Calculations on NaCl-type CrC (-2% isotropic strain within the (001) plane) with AM05 yield a density of states within about 0.2 eV of the Fermi level of 0.981 states/eV per atom, a mean Fermi velocity of 3.353 10⁵ m/s, an energy relative to the unstrained cell of 14.32 meV/atom and a mean in-plane stress, positive in tension of -16.95 GPa.
Calculations on GaPt2Fe (I4/mmm) (uniaxial [001] strain of -2%) with OFR2 yield a density of states within about 0.2 eV of the Fermi level of 0.476 states/eV per atom, a mean Fermi velocity of 4.660 10⁵ m/s, a spin polarisation near the Fermi level of -53.57 % and a largest spin moment on one atom of 2.964 μB.
Calculations on Au2Cu3Pd3 (Cmmm) with LAK yield a density of states within about 0.2 eV of the Fermi level of 0.363 states/eV per atom.
Calculations on Pd2HfLi (Fm-3m) with r²SCAN-L yield a density of states within about 0.2 eV of the Fermi level of 0.603 states/eV per atom and a mean Fermi velocity of 5.880 10⁵ m/s.
With r2SCAN, we obtain for Al2In (P-3m1) a density of states within about 0.2 eV of the Fermi level of 0.406 states/eV per atom and a mean Fermi velocity of 13.59 10⁵ m/s.
With r²SCAN+rVV10, we obtain for SbAl4PAs4 (Imm2) a density of states within about 0.2 eV of the Fermi level of 0.216 states/eV per atom.
Calculations on MoV7 (P4/mmm) with PBEsol yield a density of states within about 0.2 eV of the Fermi level of 1.515 states/eV per atom.
Calculations on AlGa2Ni4Y (R-3m) with r2SCAN yield a density of states within about 0.2 eV of the Fermi level of 0.432 states/eV per atom.
Calculations on BiIn2AgNi3 (Cm) with BLYP yield a density of states within about 0.2 eV of the Fermi level of 0.594 states/eV per atom.
With PBEsol, we obtain for NiAl2 (Fm-3m) a density of states within about 0.2 eV of the Fermi level of 0.432 states/eV per atom, a mean Fermi velocity of 8.932 10⁵ m/s, a shear modulus (Hill average) of 55.12 GPa, a Young's modulus (Hill average) of 143.6 GPa, an elastic constant C11 of 198.0 GPa and an elastic constant C12 of 82.43 GPa.
Calculations on L12 TiPt3 (Pm-3m) (-0.5% uniaxial strain along [001]) with LDA (remark: doubtful) yield a density of states within about 0.2 eV of the Fermi level of 0.483 states/eV per atom.
With vdW-DF-cx, we obtain for AlWO4 (Cmmm) (uniaxial [010] strain of +0.75%) a density of states within about 0.2 eV of the Fermi level of 0.221 states/eV per atom.
Calculations on MnHgSeTe (P3m1) with r2SCAN yield a density of states within about 0.2 eV of the Fermi level of 0.034 states/eV per atom, a spin polarisation near the Fermi level of 58.24 % and a largest spin moment on one atom of 4.493 μB.
Calculations on Sn4Cu2Ag (C2/m) with PBEsol yield a density of states within about 0.2 eV of the Fermi level of 0.360 states/eV per atom.
Calculations on NiFeCe2N (P4/mmm) with r2SCAN yield a density of states within about 0.2 eV of the Fermi level of 1.780 states/eV per atom, a shear modulus (Hill average) of 30.75 GPa, a Young's modulus (Hill average) of 85.22 GPa, an elastic constant C11 of 182.9 GPa, an elastic constant C12 of 75.38 GPa and an elastic constant C13 of 76.01 GPa.
With HLE17, we obtain for Sc3Ir4Zn (R-3m) a density of states within about 0.2 eV of the Fermi level of 0.341 states/eV per atom.
Calculations on AlNi4U (F-43m) with PBEsol yield a density of states within about 0.2 eV of the Fermi level of 1.479 states/eV per atom.
With r²SCAN-L, we obtain for Cd3Ni4Fe (P4/mmm) a density of states within about 0.2 eV of the Fermi level of 0.589 states/eV per atom, a spin polarisation near the Fermi level of -32.26 % and a largest spin moment on one atom of 2.976 μB.
Calculations on PdF3 (R-3c) (+2.4% isotropic strain within the (10-10) plane) with PBEsol yield a density of states within about 0.2 eV of the Fermi level of 0.704 states/eV per atom, an energy relative to the unstrained cell of 2.641 meV/atom and a mean in-plane stress, positive in tension of 1.820 GPa.
With PBEsol, we obtain for Pt4Pd (C2/m) (P = 12 GPa) a density of states within about 0.2 eV of the Fermi level of 1.729 states/eV per atom.
Calculations on γ-TiAl (P4/mmm) (-1% uniaxial strain along [001]) with TPSS yield a density of states within about 0.2 eV of the Fermi level of 0.884 states/eV per atom and a mean Fermi velocity of 3.737 10⁵ m/s.
With N12, we obtain for Sc6BC (P2/m) (-1.6% isotropic strain within the (001) plane) a density of states within about 0.2 eV of the Fermi level of 1.235 states/eV per atom.
Calculations on Co3CuAl4 (Pmmm) with vdW-DF-cx yield a density of states within about 0.2 eV of the Fermi level of 0.612 states/eV per atom, a spin polarisation near the Fermi level of 7.47 % and a largest spin moment on one atom of 0.206 μB.
With rMGGAC, we obtain for 2H-NbS2 (P6_3/mmc) (uniaxial [11-20] strain of -2%) a density of states within about 0.2 eV of the Fermi level of 0.861 states/eV per atom.